DFT results

Ga₂In₂SSe₃ (space group Cm) was studied in LDA, where its B0 equals 31 GPa.
Within rVV10, ZrPt3S8 (space group P-3m1) is found to have a B0 of 49 GPa.
Within PBEsol, Fe₃Mn (space group Pm-3n) (remark: doubtful) is found to have a B0 of 185 GPa.
Within PBEsol, Cd8S6SeTe (space group R3m) is found to have a B0 of 56 GPa.
Within HSE06, Cu₄AuRh (space group F-43m) is found to have a B0 of 154 GPa.
Within PET-OMat-S (machine-learned potential), Pb₂Ag₂Se₃ (space group C2/m) is found to have a B0 of 25 GPa.
Within PBEsol, PtRhAl2 (space group I4/mmm) is found to have a B0 of 209 GPa.
AlZrC₂ (space group P4/mmm) was studied in HSE06, where its B0 equals 191 GPa.
Within PET-MAD-S 1.6 (machine-learned potential), Ga₄AlP₂Bi₃ (space group Cm) is found to have a B0 of 53 GPa.
ZrNbC2 (space group R3m) was studied in PBEsol, where its B0 equals 258 GPa.
Within MACE-MPA-0 (machine-learned potential), Cu₉Au₂Pt (space group P-3m1) is found to have a B0 of 143 GPa.
In₄PAs₃ (space group C2/m) was studied in HSE06, where its B0 equals 75 GPa.
GaYCO (space group R-3m) was studied in MACE-MPA-0 (machine-learned potential), where its B0 equals 133 GPa.
Within MACE-MPA-0 (machine-learned potential), GaInNAs (space group R3m) is found to have a B0 of 74 GPa.
InCuHf₂ (space group P4/mmm) was studied in PBEsol, where its B0 equals 122 GPa.
Ba₃As₂ (barium arsenide) (space group P-3m1) was studied in PBEsol, where its B0 equals 34 GPa.
Within PBEsol, L21 GaNi₂V is found to have a B0 of 206 GPa.
Be₄SeTe₃ (space group P-4m2) was studied in PBEsol, where its B0 equals 64 GPa.
Within Stillinger-Weber (force field), CdHg4S4Se (space group R3m) is found to have a B0 of 65 GPa.
CuSn2Sb (space group R3m) was studied in PBEsol, where its B0 equals 63 GPa.
LaRa₂AsO₆ (space group Fm-3m) was studied in r2SCAN, where its B0 equals 136 GPa.
SnZn₂AuSr (space group I4mm) was studied in PBEsol, where its B0 equals 66 GPa.
MgMoO4 (space group P21/c) was studied in PET-OMat-S (machine-learned potential) (remark: doubtful), where its B0 equals 43 GPa.
Rb2CaMgF6 (space group Fm-3m) was studied in SevenNet-0+D3(BJ) (machine-learned potential), where its B0 equals 58 GPa.